{"formula": "rutile TiO2", "case": "Ru_Ti defect, charge +2, spin 1, about C2 symmetry, nucleus: Ti with 6 O at 1.83 to 2.12 Å, 3.04 Å from the atom with the most spin, mean of 2 alike", "xc": "DD-PBE0 on HSE06 geometries", "remark": "not checked against measurements", "quadrupole coupling eQVzz/h of ⁴⁷Ti [MHz]": -15.9}
{"formula": "4H-SiC", "sg": "P63mc", "case": "Ti on Si's site next to interstitial C, 4H polytype, charge +1, spin 1/2, on the quasi-cubic site of Si, about Cs symmetry, nucleus: Ti with 6 C at 1.98 to 2.59 Å, part of the defect, 2.31 Å from the atom with the most spin", "xc": "DD-PBE0 on HSE06 geometries", "remark": "not checked against measurements; this charge is never the stable one", "quadrupole coupling eQVzz/h of ⁴⁷Ti [MHz]": 55.4}
{"formula": "tetragonal SrTiO3", "case": "Ag_Ti defect, charge -2, spin 1/2, about Ci symmetry, nucleus: Ti with 6 O at 1.80 to 2.02 Å, 3.89 Å from the atom with the most spin, mean of 2 alike", "xc": "r2SCAN on HSE06 geometries", "remark": "not checked against measurements; some of the distortion may be the host's own", "quadrupole coupling eQVzz/h of ⁴⁷Ti [MHz]": -30.4}
{"formula": "HfZrO4", "sg": "Pc", "case": "Mg on Hf's site next to Ti on Hf's site, polar orthorhombic phase, Hf and Zr in alternate (001) planes, charge -1, spin 1/2, about C1 symmetry, nucleus: Ti with 7 O at 1.78 to 2.57 Å, part of the defect, 3.8 Å from the atom with the most spin", "xc": "DD-PBE0 on HSE06 geometries", "remark": "not checked against measurements; this charge is never the stable one", "quadrupole coupling eQVzz/h of ⁴⁷Ti [MHz]": -31.4}
{"formula": "MgO", "case": "N_O-Ti_Mg pair, charge +2, spin 1/2, about C2v symmetry, nucleus: Ti with 5 O at 1.98 to 2.01 Å and 1 N at 2.00 Å, part of the defect, 2.0 Å from the atom with the most spin", "xc": "DD-PBE0 on HSE06 geometries", "remark": "not checked against measurements", "quadrupole coupling eQVzz/h of ⁴⁷Ti [MHz]": -12.2}
{"formula": "HfSiO4", "sg": "I41/amd, #141", "case": "N_O-Ti_Hf pair, charge 0, spin 1/2, about Cs symmetry, nucleus: Ti with 7 O at 2.01 to 2.27 Å and 1 N at 2.06 Å, part of the defect, 2.06 Å from the atom with the most spin", "xc": "DD-PBE0 on HSE06 geometries", "remark": "not checked against measurements", "quadrupole coupling eQVzz/h of ⁴⁷Ti [MHz]": 35.7}
{"formula": "monoclinic HfO2", "sg": "P21/c, #14", "case": "Ca_Hf-Ti_Hf pair, charge -1, spin 1/2, about C1 symmetry, nucleus: Ti with 6 O at 1.84 to 2.16 Å, part of the defect, 2.78 Å from the atom with the most spin", "xc": "DD-PBE0 on HSE06 geometries", "remark": "not checked against measurements; this charge is never the stable one", "quadrupole coupling eQVzz/h of ⁴⁷Ti [MHz]": -20.0}
{"formula": "wurtzite AlN", "sg": "P63mc", "case": "Be on Al's site next to Ti on Al's site, charge -1, spin 1/2, about Cs symmetry, nucleus: Ti with 5 N at 1.91 to 2.74 Å, part of the defect and with the most spin", "xc": "HSE", "remark": "not checked against measurements", "quadrupole coupling eQVzz/h of ⁴⁷Ti [MHz]": 31.1, "field-gradient asymmetry η": 0.81}